Ta2NbGe2 (P4/mbm) by rev-vdW-DF2 -> DOS near E$_F$ (about ±0.2 eV) 0.612 states/eV per atom
GeSnS2Te2 (P-3m1) by r2SCAN+rVV10 -> formation energy from the elements -0.1 eV/atom